Simulation summary

Formula; Symmetry; Theory; Result
MnRhZn2; I4/mmm; r2SCAN; "average Bader charge of Mn 0.72 e; average Bader charge of Rh -0.89 e; average Bader charge of Zn 0.09 e"
Y2SnI2; R-3m, #166; r2SCAN+rVV10; "average Bader charge of Y 1.74 e; average Bader charge of Sn -2.02 e; average Bader charge of I -0.73 e"
NiCuAu; Cmcm, #63; r2SCAN; "average Bader charge of Ni 0.16 e; average Bader charge of Cu 0.28 e; average Bader charge of Au -0.45 e"
BaCu4SbP2; P4/mmm; r2SCAN; "average Bader charge of Ba 1.36 e; average Bader charge of Cu 0.16 e; average Bader charge of Sb -0.08 e; average Bader charge of P -0.95 e"
Nb3AtBr7; P3m1, #156; r2SCAN+rVV10; "average Bader charge of Nb 1.36 e; average Bader charge of At -0.16 e; average Bader charge of Br -0.56 e"
MgHfPt6; P4/mmm, #123; r2SCAN; "average Bader charge of Mg 1.65 e; average Bader charge of Hf 2.00 e; average Bader charge of Pt -0.61 e"
KLaFe(CN)6; P-31c, #163; r2SCAN; "average Bader charge of K 0.89 e; average Bader charge of La 2.29 e; average Bader charge of Fe 1.06 e; average Bader charge of C 0.88 e; average Bader charge of N -1.59 e"
BiAlRuO6; P42nm; r2SCAN; "average Bader charge of Bi 2.52 e; average Bader charge of Al 2.59 e; average Bader charge of Ru 2.01 e; average Bader charge of O -1.19 e"